DFT results

B1 F4 H3 O1 (P-1), at 4.5 GPa by rVV10 -> lowest optical phonon at the zone centre (negative if imaginary) 101.3 cm⁻¹
δ-tungsten mononitride by r2SCAN -> lowest optical phonon at the zone centre (negative if imaginary) 471.7 cm⁻¹